Computed values

Ca$_{6}$Se$_{3}$O$_{2}$ (C2/m)
functional: MACE-MPA-0 (machine-learned potential)
remark: without LO-TO splitting
highest-frequency Γ mode without LO–TO splitting: 251 cm-1

Sc2PdAg (P4/mmm)
functional: HSE06
remark: without LO-TO splitting
highest-frequency Γ mode without LO–TO splitting: 247 cm-1

MgCd$_{3}$S$_{4}$ (P3m1)
functional: LDA
remark: without LO-TO splitting
highest-frequency Γ mode without LO–TO splitting: 364 cm-1

InAl$_{3}$P$_{2}$Sb$_{2}$ (Cm), (001)-plane biaxial strain: -2%
functional: SevenNet-0 (machine-learned potential)
remark: without LO-TO splitting
highest-frequency Γ mode without LO–TO splitting: 413 cm-1